{"formula": "BiGaO₃(001)/La₂Si₂O₇(011) heterointerface", "xc": "r2SCAN+rVV10 with HSE06 band edges", "E_v(BiGaO₃) - E_v(La₂Si₂O₇) [eV]": 0.0590, "E_c(BiGaO₃) - E_c(La₂Si₂O₇) [eV]": -3.95}
{"formula": "Na(110) on a Ta₂N(10-10) substrate, fit 4", "xc": "r2SCAN+rVV10", "ideal work of separation [J m⁻²]": 1.45, "shortest interatomic distance across the interface [Å]": 2.41, "contact potential difference Φ(Na) − Φ(Ta₂N) [eV]": -1.29}
{"formula": "MgWO₄(010)/Ge(111) heterointerface, fit 2", "xc": "r2SCAN+rVV10 with HSE06 band edges", "E_v(MgWO₄) - E_v(Ge) [eV]": -3.96, "E_c(MgWO₄) - E_c(Ge) [eV]": 0.187}
{"formula": "La₂Si₂O₇(001)/TlI(010) heterointerface, fit 2", "xc": "r2SCAN+rVV10 with HSE06 band edges", "E_v(La₂Si₂O₇) - E_v(TlI) [eV]": -2.55, "E_c(La₂Si₂O₇) - E_c(TlI) [eV]": 2.15}
{"formula": "junction between SrZrO₃ and K₀.₅Na₀.₅Ta₀.₅Nb₀.₅O₃ on a (001) KNbO₃ substrate", "xc": "a dielectric-dependent hybrid+SOC", "remark": "this method failed a lab check: barrier for electrons", "E_c(K₀.₅Na₀.₅Ta₀.₅Nb₀.₅O₃) - E_c(SrZrO₃) [eV]": -2.13}
{"formula": "Pm-3m Cu3Au(100) on Fm-3m HoN(100)", "xc": "r2SCAN+rVV10 with HSE06 band edges", "remark": "this method failed a lab check: a barrier's change between two metals on one substrate; 4f levels left out", "n-type Schottky barrier [eV]": -0.168, "p-type Schottky barrier [eV]": 0.998}
{"formula": "BScO₃–GaN interface", "xc": "r2SCAN with hybrid band edges", "remark": "a learned potential made the glass; this method failed a lab check: barrier for electrons", "CBO (BScO₃ relative to GaN) [eV]": 3.04}
{"formula": "junction between In₀.₇₅Ga₀.₂₅As₀.₆₂₅P₀.₃₇₅ and In₀.₈₇₅Ga₀.₁₂₅As₀.₃₁₂₅P₀.₆₈₇₅ on a (001) InP substrate", "xc": "HSE06+SOC", "E_c(In₀.₈₇₅Ga₀.₁₂₅As₀.₃₁₂₅P₀.₆₈₇₅) - E_c(In₀.₇₅Ga₀.₂₅As₀.₆₂₅P₀.₃₇₅) [eV]": 0.104, "E_v(In₀.₇₅Ga₀.₂₅As₀.₆₂₅P₀.₃₇₅) - E_v(In₀.₈₇₅Ga₀.₁₂₅As₀.₃₁₂₅P₀.₆₈₇₅) [eV]": 0.141, "calculated band gap of In₀.₇₅Ga₀.₂₅As₀.₆₂₅P₀.₃₇₅ [eV]": 0.820, "calculated band gap of In₀.₈₇₅Ga₀.₁₂₅As₀.₃₁₂₅P₀.₆₈₇₅ [eV]": 1.06}
{"formula": "I4/mmm Hf3Te2(001) on P4/mmm MnPt(001)", "xc": "r2SCAN+rVV10", "ideal work of separation [J m⁻²]": 1.26, "shortest interatomic distance across the interface [Å]": 2.65, "contact potential difference Φ(Hf₃Te₂) − Φ(MnPt) [eV]": -1.09}
{"formula": "Pt(111) on a PtS(101) substrate", "xc": "r2SCAN+rVV10", "shortest interatomic distance across the interface [Å]": 2.23, "dipole potential step across the interface [eV]": 0.624}
{"formula": "ScS(100) on a CoSi(110) substrate", "xc": "r2SCAN+rVV10", "ideal work of separation [J m⁻²]": 1.61, "shortest interatomic distance across the interface [Å]": 2.45, "contact potential difference Φ(ScS) − Φ(CoSi) [eV]": -2.29}
{"formula": "junction between Si₁₋ₓSnₓ (x = 0.03125) and Si on a (001) Si substrate", "xc": "HSE06+SOC", "E_c(Si) - E_c(Si₀.₉₆₈₇₅Sn₀.₀₃₁₂₅) [eV]": 0.0110, "E_v(Si₀.₉₆₈₇₅Sn₀.₀₃₁₂₅) - E_v(Si) [eV]": 0.141, "calculated band gap of Si₀.₉₆₈₇₅Sn₀.₀₃₁₂₅ [eV]": 0.971, "calculated band gap of Si [eV]": 1.12}
{"formula": "P63mc ZnO(10-10) on C2/m AlNbO4(001)", "xc": "r2SCAN+rVV10 with HSE06 band edges", "E_v(ZnO) - E_v(AlNbO₄) [eV]": 1.19, "E_c(ZnO) - E_c(AlNbO₄) [eV]": -1.40}
{"formula": "F-43m GaAs(110) on P4/nmm LaOF(100)", "xc": "r2SCAN+rVV10 with HSE06 band edges", "E_v(GaAs) - E_v(LaOF) [eV]": 3.23, "E_c(GaAs) - E_c(LaOF) [eV]": -1.86}
{"formula": "ZnGa₂O₄(110) on a cubic CdSe(110) substrate", "xc": "r2SCAN+rVV10", "ideal work of separation [J m⁻²]": 0.963, "shortest interatomic distance across the interface [Å]": 2.25, "dipole potential step across the interface [eV]": 0.254}
{"formula": "Ta in the Ni matrix (T = 900 K)", "xc": "DFT-r2SCAN", "intergranular segregation free energy [eV]": -0.515, "strongest segregation energy [eV]": -0.629, "excess volume per solute atom [Å³]": 6.73}